Crystal  Case  Functional  Remark  Result
the reaction Rh(EtCp)(cod)* → Rh(EtCp)* + cod* on Rh(111)  cod: 1,5-cyclooctadiene  harmonic transition-state theory on rev-vdW-DF2  this method missed its lab check on barriers; DFT didn't follow the whole path  lg(k_fwd/s⁻¹) at 200 °C -1.9; lg(k_fwd/s⁻¹) at 300 °C 0.7; lg(k_fwd/s⁻¹) at 400 °C 2.6; log₁₀(k_−1/s⁻¹), reverse step, per site with θ = 1 for each reacting adsorbate, T = 300 °C -11.4; reactive sticking coefficient at 300 °C (log10) -3.3
the reaction CCO* → C2* + O* on Mo(110) precovered with 10.7 O per nm²  1.12 nm² cell  harmonic transition-state theory on rev-vdW-DF2  this method missed its lab check on clean surfaces' barriers; the layer has a lower arrangement that the search missed; the barrier may be too high, as the path starts above the reactants' lowest state; the layer rearranges into a higher form than its reference, and a lower one may exist  lg(k_fwd/s⁻¹) at 200 °C -10.9; lg(k_fwd/s⁻¹) at 300 °C -7.0; lg(k_fwd/s⁻¹) at 400 °C -4.3
dissociation of adsorbed Ru(CH2CHCH2)2 into adsorbed Ru(CH2CHCH2)(CH2CHCH) and H on Ru(0001)  -  harmonic transition-state theory on rev-vdW-DF2  this method missed its lab check on barriers; the barrier may be far too high, as the path may not begin at the reactant's lowest pose  lg(k_fwd/s⁻¹) at 200 °C 9.2; lg(k_fwd/s⁻¹) at 300 °C 9.9; lg(k_fwd/s⁻¹) at 400 °C 10.5; log₁₀(k_−1/s⁻¹), reverse step, per site with θ = 1 for each reacting adsorbate, T = 300 °C 4.1
reaction of Al(N(CH3)2)2* with TaBr5* to form Al(N(CH3)2)2Br* and TaBr4* on Al-terminated Al3Ta(110)  -  harmonic transition-state theory on optB88-vdW//rev-vdW-DF2  the same calculation in rev-vdW-DF2 missed its lab check on barriers; only an estimate, as no saddle converged; further bonds break past the saddle  200 °C forward rate constant per site at unit coverages, log10(k/s⁻¹) 12.2; 300 °C forward rate constant per site at unit coverages, log10(k/s⁻¹) 12.2; 400 °C forward rate constant per site at unit coverages, log10(k/s⁻¹) 12.3; log₁₀(k_−1/s⁻¹), reverse step, per site with θ = 1 for each reacting adsorbate, T = 300 °C -2.3